DFT results

HAlO2 [Cmc21], -0.8% biaxial strain in the (010) plane / DFT-LDA / electron effective mass 0.44 electron masses